First-principles data

At the DFT-r2SCAN level, Cu substituting for Sc at the Σ5 (210)[001] symmetric tilt grain boundary in L12 Al3Sc (substituting on the most open Sc site, one solute atom per 1.12 nm²) (remark: not checked against measurements; the solute relaxes over 1 Å off that site) shows a segregation energy relative to a substitutional site in bulk Al3Sc (negative = favorable segregation) of -0.85 eV.
At the DFT-r2SCAN level, Al3Sc(111)/SiO2(0001) coincidence interface (α-quartz, O-terminated), Mn on Sc site (substituting on the most open Sc site, one solute atom per 0.87 nm², matched at 3:4 surface cells, rotated by 30°, SiO2 strained by 1.7% and 1.7%) (remark: not checked against measurements; an idealized interface, with no sites tried inside the SiO2; the partner has distorted; a lower structure may exist) shows a segregation energy relative to a substitutional site in bulk Al3Sc (negative = favorable segregation) of -0.34 eV.
According to DFT-r2SCAN, Si substituting for Al at the Al3Sc(111)/N-terminated TiN(111) coincidence interface (substituting on the most open Al site, one solute atom per 0.87 nm², matched at 1:4 surface cells, rotated by 0°, TiN strained by -3.4% and -3.4%) (remark: not checked against measurements; an idealized interface, with no sites tried inside the TiN) has a segregation energy relative to a substitutional site in bulk Al3Sc (negative = favorable segregation) of -0.18 eV.
According to DFT-PBEsol, Cl in place of Al at the Al3Sc(111) / TaN(0001) (WC-type, N-terminated) coincidence interface (one solute atom per 0.87 nm², matched at 1:4 surface cells, rotated by 0°, TaN strained by -1.6% and -1.6%) (remark: not checked against measurements; an idealized interface, with no sites tried inside the TaN) has an E_seg,min (from a substitutional site in bulk Al3Sc, negative if bound) of -0.79 eV.